[ωB97M-V/SMD//B3LYP-D4] the aqueous cleavage of the Si-H bond of SiH3-H by HF with H3O⁺, 3 further explicit waters, etchant at 1 mol/L, its parts already together, direct path with no adduct (remark: this method missed its lab check; the change with temperature is unreliable): maximum Gibbs energy rise from the reactants or any minimum to a later transition state at 80 °C = 104.6 kJ/mol, lg(k/s⁻¹) per bond from Eyring theory at 80 °C and c(preassociated etchant) = 1 mol/L = -2.6
[rev-vdW-DF2 + harmonic transition-state theory] hydrogen ingress at the (111) face of platinum, 5 H per cell (10.6 nm⁻²), the most weakly adsorbed one diffusing from its most stable surface site to the most stable site within 2.15 Å depth while the others stay on the surface, no tunneling (remark: not checked against measurements): log₁₀(k/s⁻¹) at 200 °C = 4.1, log₁₀(k/s⁻¹) at 300 °C = 5.7, log₁₀(k/s⁻¹) at 400 °C = 6.8
[r2SCAN] In-Zn-O in the amorphous phase (In:Zn at. ratio 2:1), 12 O atoms (those within 4 Å of the defect) at an O vacancy holding one H (charge -1; as H on metal; the missing O was bonded to 4 In; nearest metals In at 1.7 Å, In at 2.4 Å, In at 2.5 Å, In at 2.5 Å and Zn at 2.8 Å) (remark: not checked against measurements; a learned potential made the glass; it may ionize in a larger cell; metals trap two of the electrons, and in HSE06 such forms are almost never as stable as charge +1; includes a lasting rearrangement of the glass; without the cell's charged background, about 0.2 eV higher per unit of positive charge): mean initial-state chemical shift in O 1s binding energy with respect to the same sites in the defect-free host = 0.13 eV
[TASK on r2SCAN geometries] Ge-substituted BP (F-43m, P-site dopant fraction 3.12%, dopant concentration 1.3×10²¹ cm⁻³), neutral dopants in a periodic supercell, undoped r2SCAN lattice parameters, without SOC (remark: not checked against measurements): relative band velocity at E_F (doped/undoped, with the dopant-array band-folding correction) = 0.97, Fermi-surface spectral weight of the unfolded band = 87 %, Ge-projected weight of the band at E_F = 6.8 %, contribution of the replaced host atom to the band at the Fermi surface before doping = 1.8 %
[r2SCAN] diamond cubic Si (Fd-3m), Ga on Si's site next to interstitial Ni, in its lowest form at each charge: lowest of the three principal elastic dipole components, charge -1, Fermi level pinned to the VBM (positive = lattice dilation) = 3.1 eV, P_2 (principal elastic dipole components ordered P_1 ≤ P_2 ≤ P_3, positive = expansive), q = -1, E_F = E_VBM = 3.1 eV, largest eigenvalue of the defect force-dipole tensor at charge -1, with the Fermi level at the valence band edge (positive when the defect expands the lattice) = 4.6 eV
[r2SCAN+rVV10//rev-vdW-DF2] reaction IrCp(CO)2* → Ir(CO)2* + (Cp)* on Ir(111) precovered with 5.0 O per nm², slab area 1.61 × 10⁻¹⁴ cm² per cell (remark: the same calculation in rev-vdW-DF2 missed its lab check on clean surfaces' barriers; DFT didn't follow the whole path): E_TS relative to the gas-phase reactant = -3.04 eV, E_TS(covered) − E_TS(clean), both relative to the gas phase = 0.64 eV
[HSE06-D3//r2SCAN+rVV10] ZrCp(NMe2)3 adsorbed on aminated monoclinic HfO2(001), with 3.8 bridging NH2 and 3.8 bridging OH per nm², not dissociated, surface concentration 0.95E14 cm-2 (remark: not checked against measurements; the surface is metastable, as it has a lower form): adsorption energy (negative if bound) = -1.29 eV
[HSE06 ΔSCF on r2SCAN+rVV10 geometries] α-cristobalite SiO2(101) with 4.9 single silanols per nm², Cl atom (bonded to Ga; accepting 2 H bonds from O) of intact adsorbed GaMe2Cl, coverage 0.61 per nm² (remark: its lab check passed, but had no case like this): Cl 2p3/2 BE (vs. E_vac of the adsorbate-free surface, one-point calibration to experiment) = 204.27 eV
[r2SCAN on HSE06 geometries] hexagonal La₂O₃, H-Sr pair (Hᵢ–Sr_La), charge -1, spin 1/2, about Cs symmetry, nucleus: O with 3 La at 2.32 to 2.34 Å, 1 H at 2.47 Å and 1 Sr at 2.58 Å, 2.47 Å from the atom with the most spin (remark: this charge is never the stable one; in a test radical the isotropic part was over 25% off the all-electron value): ¹⁷O Fermi contact term = -14.6 MHz, anisotropic part b of the ¹⁷O hyperfine interaction (A∥ = a_iso + 2b) = -10.7 MHz
[HSE06] V_Si near the Al₂O₃/Si(001) interface, 1.8 Å into the Si from interface 2, the lower (001) face of Si against Al2O3, at a site bonded to 4 Si, Fermi level at the VBM of Si, against Si (remark: one site in one model; the defect moves or rebonds away from this site; includes a wider rearrangement of the stack; not checked against measurements): formation energy of the 0 charge state = 1.75 eV
[r2SCAN] calcium-doped wurtzite Zn₀.₆₇Mg₀.₃₃O (16.7% of cation sites), stress-free, Zn₂₄Mg₁₆Ca₈O₄₈ SQS supercell, one configuration (remark: the same calculation in r2SCAN+rVV10 missed its lab check): in-plane optical dielectric constant (perpendicular to c) = 3.48, high-frequency dielectric constant parallel to the c axis = 3.53
[ωB97M-V/C-PCM//B3LYP-D4] aqueous cleavage of the Si-C bond of SiF3-C≡CH (a cluster model of a low-k film, as made or after a plasma) by OH⁻, 3 added explicit waters, c(etchant) = 1 mol/L, along the associative path (remark: this method missed its lab check; the change with temperature is unreliable): log10(k_Eyring/s⁻¹) per bond at 80 °C with 1 mol/L etchant = 0.5
[HSE06-D3(BJ)//r2SCAN+rVV10] SnF₄(001) surface, reaction Sn* + F* + Hdmae(g) → Sn(dmae)* + HF(g) (dmae = 2-dimethylaminoethoxide) at a top Sn atom (originally bonded to 6 F), periodic surface cell, 1.65 nm² in area (remark: not checked against measurements): ΔE_uptake of the ligand = -1.17 eV
[r2SCAN on HSE06 geometries] wurtzite GaN (P63mc), F on N's site next to Mn on Ga's site, charge -1, spin 5/2, about C1 symmetry, nucleus: Ga with 4 N at 1.91 to 1.97 Å, 3.15 Å from the atom with the most spin (remark: the isotropic part lacks core polarization; in a test radical the isotropic part was over 25% off the all-electron value): A_iso(⁶⁹Ga) = 10.4 MHz, ⁶⁹Ga anisotropic hyperfine parameter b (A∥ = a + 2b) = 0.62 MHz
[PBEsol ΔSCF on r2SCAN+rVV10 geometries] bare Ge(100), with buckled dimers (p(2×2)), N atom (in C2H6N; bonded to 2 C, and to Ge of the surface) of reacted Ta(NMe2)5 (split into C8H24N4Ta (on Ge) and C2H6N (on Ge)), coverage 0.78 per nm² (remark: its lab check passed, but had no case like this; other products may be lower): N 1s BE (vs. E_vac of the adsorbate-free surface, one-point calibration to experiment) = 402.63 eV
[PBEsol ΔSCF on r2SCAN geometries] TiN(111)–Hf₀.₅Zr₀.₅O₂–TiN(111) sandwich structure with Hf₀.₅Zr₀.₅O₂ in the orthorhombic phase, Ti atom (bonded to 2 O at 2.01 to 2.12 Å, 3 N at 2.07 to 2.16 Å and 1 Al at 2.88 Å; bonded to the added Al; in the electrode's outer plane that the polarization points towards) at Al on Zr's site (2.8 Å into the orthorhombic Hf0.5Zr0.5O2 from the electrode's outer plane that the polarization points towards) in a stack (remark: atoms' shifts narrowly missed their lab check; one small model of the interface; the stack's own moments are left out): Ti 2p3/2 BE (vs. E_F, calibrated to one measured line) = 455.40 eV, Ti 2p core-level shift relative to the mean binding energy inside the defect-free electrode = -0.17 eV, initial-state contribution to the Ti 2p core-level shift relative to the mean line position inside the electrode without the defect = -0.14 eV, final-state shift ΔE_final(Ti 2p) from the defect-free electrode-interior average = -0.03 eV
[G0W0@ωB97X-D3(BJ)//ωB97X-D3(BJ)] gaseous Ru(PH3), name: (phosphine)ruthenium (remark: not checked against measurements; a species has a lower, rearranged form): binding energy of occupied level 1, counted from the highest, with levels of like energy grouped = 5.8 eV, binding energy of occupied level 2, counted from the highest, with levels of like energy grouped = 7.0 eV, binding energy of occupied level 3, counted from the highest, with levels of like energy grouped = 7.2 eV, binding energy of occupied level 4, counted from the highest, with levels of like energy grouped = 8.2 eV, binding energy of occupied level 5, counted from the highest, with levels of like energy grouped = 8.9 eV, binding energy of occupied level 6, counted from the highest, with levels of like energy grouped = 11.3 eV
[r2SCAN+rVV10] a 4-atom Fe cluster on Cu(111), unreacted with the surface (remark: this method missed its lab check): E_upright/heaped − E_flat = 0.56 eV
[HISS] C substituting for Hf near the a-HfO₂/a-SiO₂ interface, d = 0.1 Å from interface 2 into a-SiO₂, local coordination 7 × O (remark: one site in one model; a metastable level in HSE06; includes a wider rearrangement of the stack; involves a charge at which the stack's own anions bond to each other; not converged with the cell's size; its depth differs with its charge; the same calculation in HSE06 missed its lab check): Fermi level above the amorphous HfO₂ VBM at which charge states +2 and +1 have equal formation energy = 2.21 eV
[r2SCAN+rVV10 with HSE06 band edges] BiSbTe3 (P2/m), O on Te's site, an ordered alloy, on the 2n site with 1 Sb + 2 Bi neighbours at a mean 3.04 Å, in the growth that favours it most, with chemical potentials relative to the elements of -2.2 eV for O and 0 eV for Te (remark: an unsure finite-size correction; not checked against measurements): formation energy E_f of the defect with charge +2 for a Fermi level at the top of the valence band = 2.14 eV
[r2SCAN on HSE06 geometries] alpha-Al2O3 (R-3c), F on O's site next to Zn on Al's site, charge -1, spin 1/2, about C1 symmetry, nucleus: Al with 6 O at 1.85 to 1.98 Å, 4.71 Å from the atom with the most spin (remark: this charge is never the stable one; the isotropic part lacks core polarization): a_iso(²⁷Al) = 45.5 MHz, ²⁷Al dipolar hyperfine coupling b (A_∥ = a_iso + 2b) = 1.59 MHz
[HSE06] monoclinic Ga₂O₃, Ti-Ca pair (Ti_Ga–Ca_Ga), energetically preferred configuration in each charge state (remark: the supercell may bias an open shell's anisotropy; not checked against measurements): lowest of the three principal elastic dipole components, charge +1, Fermi level pinned to the VBM (positive = lattice dilation) = 12.3 eV, P_2 (principal elastic dipole components ordered P_1 ≤ P_2 ≤ P_3, positive = expansive), q = +1, E_F = E_VBM = 16.9 eV, largest eigenvalue of the defect force-dipole tensor at charge +1, with the Fermi level at the valence band edge (positive when the defect expands the lattice) = 19.0 eV
[r2SCAN+rVV10] Se-substitutional As in freestanding ML 1T-HfSe₂: preferred charge state when the Fermi level lies at the middle of the band gap = -1 e
[r2SCAN] non-crystalline In–Ga–Zn oxide with [In]:[Ga]:[Zn] = 1:4:1, O atom (bonded to 3 Ga; 3.41 Å from the defect) at an O vacancy holding one H (charge -1; as H on metal; the missing O was bonded to 3 Ga; nearest metals Ga at 1.7 Å, Ga at 1.7 Å, Ga at 1.7 Å, Ga at 3.5 Å and Ga at 3.7 Å) (remark: not checked against measurements; a learned potential made the glass; metals trap two of the electrons, and in HSE06 such forms are almost never as stable as charge +1; without the cell's charged background, about 0.2 eV higher per unit of positive charge; with the core hole its sign may differ): ΔE_B(O 1s, initial state) with respect to the pristine-film O average = -0.53 eV, initial-state oxygen 1s core-electron binding energy minus that of the same atom without the defect = -0.13 eV
[rev-vdW-DF2] Ti(CH3)Cl3 adsorbed on Al-terminated γ-TiAl(110) precovered with 17.5 Al per nm², 1.37 nm² cell: net atoms-in-molecules (AIM) charge of the adsorbate = -0.26 e, work-function difference between the surface with and without the adsorbate = -0.15 eV, highest harmonic wavenumber of the adsorbate = 3021 cm⁻¹
[detailed balance with unit sticking on r2SCAN+rVV10//rev-vdW-DF2] Al(CH2CHCH2)(N(CH3)2)2 adsorbed on Al-terminated Ni2Al3(10-11) (remark: the same calculation in rev-vdW-DF2 missed its lab check on binding energies): base-10 logarithm of the desorption rate constant in s⁻¹ at 200 °C = -17.1, base-10 logarithm of the desorption rate constant in s⁻¹ at 300 °C = -10.3, base-10 logarithm of the desorption rate constant in s⁻¹ at 400 °C = -5.5
[PBE0-D3(BJ)//ωB97X-D3(BJ)] gas-phase dissociative electron attachment e⁻ + CoCp(C2Me2)(CO) → CoCp(C2Me2)⁻ + CO, C2Me2: 2-butyne (remark: not checked against measurements): thermodynamic threshold energy at 0 K = 0.20 eV
[r2SCAN] single Rh impurity atom in glassy SiOₓ with x = 1.75, q = -1, average of the lowest-energy sites of the cells (remark: this method missed its lab check; the glass is a bond-switching model): minimum interatomic distance to Rh = 2.17 Å
[PBE0-D3(BJ)//ωB97X-D3(BJ)] reactant complex of the gas-phase abstraction Ru(C2H5)Cp(CO)2 + Cl → Ru(CH3CH)Cp(CO)2 + HCl, total electron spin 1/2 (remark: not checked against measurements): relative enthalpy at 298 K (vs. separated reactants) = -90.3 kJ/mol
[PBEsol on HSE06 geometries] zircon (O₄SiZr), N-F pair (N_O–F_O), charge +1, spin 1/2, about Cs symmetry, nucleus: Zr with 6 O at 2.07 to 2.25 Å, 1 N at 2.22 Å and 1 F at 2.61 Å, 2.22 Å from the atom with the most spin: ⁹¹Zr quadrupole coupling constant C_Q = -48.0 MHz, Voronoi spin population of the atom = -0.005 electrons
[HSE06] GaP, vacancy-Mg pair (v_P–Mg_Ga), energetically preferred configuration in each charge state (remark: not checked against measurements): lowest of the three principal elastic dipole components, charge -2, Fermi level pinned to the VBM (positive = lattice dilation) = -14.7 eV, P_2 (principal elastic dipole components ordered P_1 ≤ P_2 ≤ P_3, positive = expansive), q = -2, E_F = E_VBM = -11.3 eV, largest eigenvalue of the defect force-dipole tensor at charge -2, with the Fermi level at the valence band edge (positive when the defect expands the lattice) = 1.8 eV
[r2SCAN] Al8SbAs7 (F-43m), interstitial Mo, an ordered alloy: net atomic charge of Mo from Bader analysis, defect charge state +2 = 0.20 e, net atomic charge of Mo from Bader analysis, defect charge state +1 = -0.14 e, net atomic charge of Mo from Bader analysis, defect charge state 0 = -0.46 e